Computed values

PBEsol gives Ti3InN in Pm-3m (remark: without LO-TO splitting) a highest phonon wavenumber at q = 0 (without LO–TO splitting) of 603 cm⁻¹. HSE06 predicts that Ba2ZnPb in Fm-3m (remark: without LO-TO splitting) has a highest phonon wavenumber at q = 0 (without LO–TO splitting) of 83 cm⁻¹. PBEsol gives In3GaN2As2 in Cm (+0.5% biaxial strain in the (010) plane) (remark: without LO-TO splitting) a highest phonon wavenumber at q = 0 (without LO–TO splitting) of 523 cm⁻¹. r²SCAN+D3(BJ) gives ZrPt2Se6 in P-3m1 (remark: without LO-TO splitting) a highest phonon wavenumber at q = 0 (without LO–TO splitting) of 269 cm⁻¹. r²SCAN gives BaCaAu2Bi2 in P-3m1 (same cell size and shape as BaCaAu2Sb2) (remark: without LO-TO splitting) a highest phonon wavenumber at q = 0 (without LO–TO splitting) of 189 cm⁻¹. r²SCAN predicts that K2PbSTe in P21/m (+1.2% shear strain between [100] and [010]) (remark: without LO-TO splitting) has a highest phonon wavenumber at q = 0 (without LO–TO splitting) of 290 cm⁻¹. GFN1-xTB (tight binding) gives Ga3AlBP5 in R3m (remark: without LO-TO splitting) a highest phonon wavenumber at q = 0 (without LO–TO splitting) of 652 cm⁻¹. PET-MAD-S 1.6 (machine-learned potential) predicts that Ni2B in I4/mcm (at 1.5 GPa) (remark: without LO-TO splitting) has a highest phonon wavenumber at q = 0 (without LO–TO splitting) of 489 cm⁻¹.